ordered BaZnGe<sub>0.5</sub>Sn<sub>0.5</sub> in P-6m2 | PBEsol | D(E) averaged from about 0.2 eV below to about 0.2 eV above E<sub>F</sub>: 0.307 states/eV per atom
Cl in Cmce | MGGAC | calculated smallest direct gap: 3.229 eV
FePd<sub>4</sub>Au in Pmmm, two-up, two-down spin sequence | r²SCAN | net spin moment: 0.00 μB per atom
Pt<sub>3</sub>AgCu<sub>4</sub> in P2/m | PET-OMat-S (machine-learned potential) | lowest zone-centre optic mode frequency (negative when imaginary): 62.00 cm⁻¹
Sn2CdBi2 in I4/mmm | vdW-DF3-opt1 | D(E) averaged from about 0.2 eV below to about 0.2 eV above E<sub>F</sub>: 0.532 states/eV per atom
LiMoPO in Pmma, +2.4% (100) biaxial strain, out-of-plane dimension fixed | HSE06 | calculated band gap: 0.00 eV
ordered Li<sub>3</sub>Sr<sub>2</sub>Ta<sub>0.5</sub>Nb<sub>0.5</sub>N<sub>4</sub> in C2 | PBEsol | mean bond length between the Sr site and its 16 nearest neighbours: 3.057 Å
SiN2 in Pa-3 | HSE06+BSE | index of refraction at 589 nm (excitons included): 2.307
ordered BeSiP<sub>1.5</sub>As<sub>0.5</sub> in C2 | MGGAC | calculated band gap: 1.76 eV
Hf<sub>5</sub>Cd<sub>4</sub>Al in P4/mmm, (001) biaxial strain, ε = +1% | HSE06 | V/N: 20.7 Å^3/atom
ordered Ba<sub>0.5</sub>Ca<sub>0.5</sub>RuO<sub>3</sub> in Pmn2<sub>1</sub>, at p = 5 GPa | PBEsol | D(E) averaged from about 0.4 eV below to about 0.4 eV above E<sub>F</sub>: 0.792 states/eV per atom
MnFe<sub>4</sub>Pt<sub>3</sub>Pd<sub>4</sub> in Pmmm | PBEsol (remark: not the ground state; doubtful: it relaxed to a cell whose proportions differ from the given one's by over 8%) | bulk modulus: 197 GPa